| Crystal | Space group | System | Theory | Result |
|---|---|---|---|---|
| InGaNAs | Pmc2$_1$, No. 26 | (110)-oriented surface, slab thickness = 9.9 Å | HSE06 hybrid DFT | electron affinity 4.30 eV |
| Sc$_5$S$_7$ | C2/m, No. 12 | - | HISS | density of states within about 0.4 eV of the Fermi level 0.140 states/eV per atom |
| Ca$_2$Cu$_4$Si$_3$P | P4mm, No. 99 | neutral Si-site vacancy (VSi) (site 1 of 3), pure-element reservoirs, 30-atom supercell | r2SCAN meta-GGA | formation energy 2.01 eV |
| CoCuAl2 | Fm-3m | (110) surface, 6.1 Å film | DFT (PBEsol) | surface energy 1.65 J/m2 |